Simulation summary

CsRhSe2 [P-3m1] by vdW-DF2 => bulk elastic modulus 44 GPa
RbKGe2H6 [Pm] by PET-OMat-S+D3(BJ) (machine-learned potential) => bulk elastic modulus 13 GPa
gamma-MoC [P-6m2] by SevenNet-l3i5 (machine-learned potential) => bulk elastic modulus 368 GPa
Mg2PdO4 [Cmmm] by PBEsol => bulk elastic modulus 117 GPa
Ba2Zn2SiSn [P-6m2] by PET-OMAD-S (machine-learned potential) => bulk elastic modulus 41 GPa
MgLu2Ni9 [R3m] by SevenNet-0 (machine-learned potential) => bulk elastic modulus 143 GPa
SrPdAg [Imma] by PBEsol => bulk elastic modulus 76 GPa
TaNb2Ge6 [C222] by r2SCAN => bulk elastic modulus 158 GPa
YCuSe2 [P2/m] by r2SCAN => bulk elastic modulus 60 GPa
Ti3TaCoAl5 [P4mm] by PBEsol => bulk elastic modulus 139 GPa
Mo3Rh [Pm-3n] by SevenNet-0 (machine-learned potential) => bulk elastic modulus 280 GPa
M'-lutetium tantalate [P2/c] by PBEsol => bulk elastic modulus 148 GPa
Co2FeAl [I4/mmm] by PBEsol => bulk elastic modulus 209 GPa
MoSeTe [Pnnm] by PET-MAD-S 1.6+D3(BJ) (machine-learned potential) => bulk elastic modulus 42 GPa
Sr2Zn3O5 [Immm] by MACE-MPA-0 (machine-learned potential) => bulk elastic modulus 106 GPa
TaMoS4 [Pc] by rVV10 => bulk elastic modulus 56 GPa
Mn3FePdNi5 [Pmm2] by r2SCAN (remark: doubtful: it relaxed to a cell whose proportions differ from the given one's by over 8%) => bulk elastic modulus 166 GPa
Cs2InBr5 [P4/mmm] by r2SCAN => bulk elastic modulus 11 GPa
SrAgAuSnS4 [C2] by PBEsol => bulk elastic modulus 36 GPa
NbS2F2 [P-1] by PET-MAD-S 1.6+D3(BJ) (machine-learned potential) => bulk elastic modulus 45 GPa
Zr3SiS8 [P-3m1] by LDA => bulk elastic modulus 48 GPa
CaLaPd4Ge2 [P-6m2] by PET-OMat-S (machine-learned potential) => bulk elastic modulus 71 GPa
TaW4Mo4 [I4/mmm] by EAM (force field) => bulk elastic modulus 273 GPa
InAl2GaP3As [Pm] by r2SCAN => bulk elastic modulus 80 GPa